Computed values

According to rev-vdW-DF2, the band of the Ru-C stretch of CH bonded to two C and Ru (the higher in wavenumber of 2 such; 2 modes per cell) at the reacting site before the step O-H* + O-Ru(EtCp)* → (O)2Ru* + EtCpH (earlier: Ru(EtCp)(dmpd) binds at O-H and loses dmpd as Hdmpd; dmpd = 2,4-dimethylpentadienyl) on amorphous SiO₂ with a surface OH density of 4.1 nm⁻² (slab model with a cell area of 1.5 nm²) (remark: one small patch, and a learned potential made the glass) has a mean bond distance of the stretching bonds of 2.104 angstrom.